DFT results

In2SeS in P-3m1 was studied in PBE+D3(BJ) (remark: without LO-TO splitting), where its maximum zone-center phonon frequency (no LO-TO splitting) equals 274 cm⁻¹. Within PET-OMAD-S (machine-learned potential), HfO4Sn in P-4m2 (remark: without LO-TO splitting) is found to have a maximum zone-center phonon frequency (no LO-TO splitting) of 678 cm⁻¹.